formula & symmetry & system & method & net spin magnetization integrated over the cell [Bohr magnetons] & largest local spin magnetic moment μ$_{spin}$ [Bohr magnetons] \\
\hline
magnesium orthovanadate (Mg$_3$V$_2$O$_8$) & Cmce, orthorhombic & Cu replacing vanadium, site fraction 1/4 & DFT-r2SCAN & 4 & 1.085 \\
BaNiO3 & P63mc & Ir substituting for Ni, 1 in 6 & vdW-DF2 & 1 & 0.609 \\